Computed values

crystal & space group & system & functional & result \\
\hline
IrNiMoSi$_{2}$ & Pm & - & r2SCAN & volumetric mass density 10.06 g/cm³; formation energy with respect to competing phases 60 meV/atom; cohesive energy E$_{c}$ 5.89 eV per atom; electronic density of states at the Fermi level N(E$_{F}$) 0.55 per eV per atom \\
LiBe3ZnAs3 & R3m & no spin & r2SCAN & volumetric mass density 4.29 g/cm³; cohesive energy E$_{c}$ 3.15 eV per atom \\
Ga4O3 & C2/m & - & r2SCAN & volumetric mass density 5.86 g/cm³; formation energy with respect to competing phases 89 meV/atom; cohesive energy E$_{c}$ 4.27 eV per atom; electronic density of states at the Fermi level N(E$_{F}$) 0.11 per eV per atom \\
SnZr$_{2}$O$_{6}$ & Pbcn & - & r2SCAN+rVV10 & volumetric mass density 6.02 g/cm³; formation energy with respect to competing phases 44 meV/atom; cohesive energy E$_{c}$ 6.76 eV per atom \\
AlCsCl$_{3}$ & R-3m & - & r2SCAN & volumetric mass density 2.43 g/cm³; formation energy with respect to competing phases 50 meV/atom; cohesive energy E$_{c}$ 3.56 eV per atom \\
BiAgCs$_{2}$ & Cmcm & - & r2SCAN+rVV10 & volumetric mass density 5.69 g/cm³; formation energy with respect to competing phases -6 meV/atom; cohesive energy E$_{c}$ 2.25 eV per atom \\
Sr2SbF & P21/c & - & r2SCAN & volumetric mass density 4.42 g/cm³; formation energy with respect to competing phases 80 meV/atom; cohesive energy E$_{c}$ 4.07 eV per atom \\
Ba$_{2}$V$_{3}$PF$_{24}$ & R3m & - & HSE06 & volumetric mass density 3.21 g/cm³; formation energy with respect to competing phases -7 meV/atom \\